Q: What does DFT (LDA) give for ZnLiCsF₆ (space group P312, #149) (remark: doubtful: it relaxed to a cell whose proportions differ from the given one's by over 8%)?
A: The enthalpy of formation is -2.25 eV per atom.

Task: estimate the r²SCAN+SOC result for Ir₄YSr (space group F4̄3m, #216).
Answer: enthalpy of formation -0.61 eV per atom

Task: estimate the PET-MAD-S 1.6 (machine-learned potential) result for Nb6CN5 (space group Amm2).
Answer: enthalpy of formation -1.13 eV per atom

Task: estimate the RPA@r²SCAN result for ScLi₂O₆Cl (space group R3̄, #148).
Answer: enthalpy of formation -1.18 eV per atom

Q: What does DFT-r2SCAN give for GaInSSe (space group R3m)?
A: The enthalpy of formation is -0.47 eV per atom.

Task: estimate the optB88-vdW result for MgCs₂GeCl₆ (space group Fm3̄m, #225) (remark: doubtful: it includes the strain energy of another functional's geometry).
Answer: enthalpy of formation -1.93 eV per atom

As measured, Cu3Al2 (phase not stated) has a formation enthalpy of -26.2 kcal/mol (298 K).
Task: estimate the DFT-r2SCAN result for Cu3Al2 (space group I4/mmm).
Answer: enthalpy of formation -0.22 eV per atom

Q: What does SevenNet-l3i5 (machine-learned potential) give for CaLaZr2O6 (space group R32)?
A: The enthalpy of formation is -3.18 eV per atom.

Q: What does MS-PBEl give for NiGe₂ (nickel digermanide) (space group Pnnm, #58)?
A: The enthalpy of formation is -0.18 eV per atom.

Q: What does optB88-vdW give for Ca2Ag3Sn (space group R-3m) (remark: doubtful: it includes the strain energy of another functional's geometry)?
A: The enthalpy of formation is -0.39 eV per atom.

Q: What does DFT (LDA) give for Rh₃Zr₂Y (space group P4/mmm, #123)?
A: The enthalpy of formation is -0.79 eV per atom.

Task: estimate the DFT-PBEsol result for half-Heusler NbCoSb.
Answer: enthalpy of formation -0.26 eV per atom

Task: estimate the DFT-r2SCAN result for Ag₂IrRuLa₄ (space group Pm, #6).
Answer: enthalpy of formation -0.47 eV per atom

Q: What does SCAN give for Ni₂LaMgSb₂ (space group P3̄m1, #164) (remark: doubtful: it includes the strain energy of another functional's geometry)?
A: The enthalpy of formation is -0.71 eV per atom.

Q: What does rev-vdW-DF2 give for PdMoTi₂ (space group P4/mmm, #123)?
A: The enthalpy of formation is -0.43 eV per atom.

Q: What does MACE-MPA-0+D3(BJ) (machine-learned potential) give for BaAs₂B₂O₇ (space group R32, #155)?
A: The enthalpy of formation is -2.26 eV per atom.